compound; case; functional; remark; shortest adsorbate–surface As–Rh distance [angstrom]; largest change in arsenic-hydrogen bond length on adsorption [angstrom]
AsH3 adsorbed on bare Rh(111); coverage 1.01 per nm², intact; r²SCAN+rVV10; at best metastable, as a reacted form is lower in r2SCAN+rVV10; 2.34; -0.009